Simulation summary

Crystal & Case & Method & Remark & E$_{FS}$ − E(DB⁰) − E(H$_2$S, gas) [eV] \\
\hline
near-interface Si dangling bond with three N back-bonds at Si$_3$N$_4$ on both polar faces of GaN & 1.0 Å into the amorphous Si3N4 from interface 2, the N face, (000-1), of GaN against Si3N4, total charge 0, reaction: Si• + H2S → Si-SH + H & LC-ωPBE & one path at one site in one model; the bonds that change differ from those named; the end was held apart, and is no minimum; the path dips below its end; not checked against measurements & 1.50 \\